Calculated properties

Within PET-OMAD-S (machine-learned potential), La4RuAu (C2/c) is found to have a bulk modulus of 40 GPa.
Within DFT (PBEsol), Na3GaH6 (Fm-3m) is found to have a bulk modulus of 31 GPa.
Nb2VCr21 (C2/m) was studied in MACE-MPA-0 (machine-learned potential), where its bulk modulus equals 228 GPa.
Within DFT (PBEsol), In6Bi2SbSe3 (C2/m) is found to have a bulk modulus of 56 GPa.
Within DFT (PBEsol), Ti5CuAl4 (P4/mmm) is found to have a bulk modulus of 124 GPa.
W4S4TeSe3 (Cm) was studied in PET-MAD-S 1.6+D3(BJ) (machine-learned potential), where its bulk modulus equals 57 GPa.
Within DFT (PBEsol), HfSi2C3 (Imm2) is found to have a bulk modulus of 190 GPa.
Ba2MgS2I2 (I4/mmm) was studied in DFT (r2SCAN), where its bulk modulus equals 34 GPa.
SrCaZnN2 (I4mm) was studied in DFT (r2SCAN), where its bulk modulus equals 79 GPa.
Within hybrid DFT (HSE06), Ba3Pt4Sn4 (I-43m) is found to have a bulk modulus of 73 GPa.
Hg2Zn3S4Se (Cm) was studied in Stillinger-Weber (force field), where its bulk modulus equals 74 GPa.
titanium monosilicide (C2/c) was studied in SevenNet-0 (machine-learned potential), where its bulk modulus equals 138 GPa.
Within PET-OMat-S (machine-learned potential), Al5P4Sb (Cm) is found to have a bulk modulus of 73 GPa.
SnTe2 (P42/nmc) was studied in r2SCAN+D3(BJ), where its bulk modulus equals 24 GPa.
Within PET-OMat-S (machine-learned potential), Ga4AlP5 (R3m) is found to have a bulk modulus of 76 GPa.
Within hybrid DFT (HSE06), ScGa2CrO6 (R3) is found to have a bulk modulus of 214 GPa.
Within DFT (PBEsol), Ta2MoCo9 (P-3m1) is found to have a bulk modulus of 281 GPa.
Ti5Mo3 (Pmm2) was studied in PET-OMAD-S (machine-learned potential) (remark: doubtful: the cell is unstable against strain in DFT), where its bulk modulus equals 134 GPa.
Within MACE-MPA-0 (machine-learned potential), PdCu5Ag3 (Imm2) is found to have a bulk modulus of 113 GPa.
Ni8Zr5Ti3 (I4/mmm) was studied in SevenNet-l3i5 (machine-learned potential), where its bulk modulus equals 132 GPa.
Co2Pd5AuNi6 (C2) was studied in EAM (force field), where its bulk modulus equals 156 GPa.
Within DFT (PBEsol), Rh2Ni (P-3m1) is found to have a bulk modulus of 266 GPa.
Rb3As2 (C2/c) was studied in MACE-MPA-0 (machine-learned potential), where its bulk modulus equals 14 GPa.
Within DFT (PBEsol), Ga3SiCN3 (Pm) is found to have a bulk modulus of 197 GPa.